Computed values

Compound, Space group, System, experiment, Functional, Remark, Static dielectric constant
MgZn3O4, Pm, +0.75% uniaxial strain along [001], -, GGA-PBEsol, doubtful, 8.8
Ba2NbIrO6, "Fm-3m, cubic", -, -, GGA-PBEsol, doubtful, 23.1
Rb2KNF6, Fm-3m, -, -, LDA, -, 18.3
MgPbSSe, "P-6m2, hexagonal", -0.8% (0001) biaxial strain, -, GGA-PBEsol, doubtful, 33.9
CsK2TlCl4, "P2/m, monoclinic", -, -, GGA-PBEsol, -, 11.3
high quartz (SiO2), -, -, "SiO2 (amorphous, vitreous silica): static permittivity 3.8 (293 K)", GGA-PBEsol, -, 4.5
Cd3BeSSe3, "P3m1, trigonal", -, -, GGA-PBEsol, doubtful, 12.5
Zn2HfSiO6, R3, -, -, GGA-PBEsol, -, 28.2
Li4UO5, "I4/m, tetragonal", +2.25% (001) biaxial strain, -, r²SCAN, -, 17.3
Na2Mo2O7, "P-1, triclinic", -, "Na2Mo2O7 (Cmce): static permittivity 12.6 (ceramic, microwave, conventionally sintered, 97% dense)", GGA-PBEsol, -, 10.3
CsRbLi2Te2, "P4mm, tetragonal", -, -, GGA-PBEsol, -, 8.7
Al5PAs3Sb, C2, C2 order with 50% unlike pairs, -, GGA-PBEsol, doubtful, 11.9